Computed values

| crystal | case | method | remark | result |
|---|---|---|---|---|
| Si2H6 adsorbed on amorphous SiO2 with 4.1 OH per nm² | coverage 0.69 per nm², intact | r²SCAN+rVV10 | one small patch, and a learned potential made the glass; the surface is metastable, as it has a lower form | vacuum level shift upon adsorption -0.01 eV |
| Si₂H₆ on H-terminated Si₀.₅Ge₀.₅(100)-(2×1), with one H per dimer atom | coverage 0.82 per nm², intact | r²SCAN+rVV10 | one random arrangement of the alloy | vacuum level shift upon adsorption 0.03 eV |
| NH₂ on the 2×1 reconstructed Si(100) surface terminated by one Cl per dimer atom | coverage 0.85 per nm², intact | r²SCAN+rVV10 | at best metastable, as a reacted form is lower in r2SCAN+rVV10; a bond of the surface opens | vacuum level shift upon adsorption -0.20 eV; size of the Hirshfeld-partitioned spin moment on the adsorbed species 0.00 μB |
| Si₂H₆/fluorinated m-HfO₂(-111) (18.3 F nm⁻²) | coverage 0.76 per nm², intact | r²SCAN+rVV10 | the surface is metastable, as it has a lower form | vacuum level shift upon adsorption -0.45 eV |
| Si₂H₆ adsorbate on hydroxylated rutile SnO₂(110) with surface densities of 4.7 nm⁻² terminal OH and 4.7 nm⁻² bridging OH | coverage 0.78 per nm², intact | r²SCAN+rVV10 | at best metastable, as a reacted form is lower in r2SCAN+rVV10 | vacuum level shift upon adsorption 0.06 eV |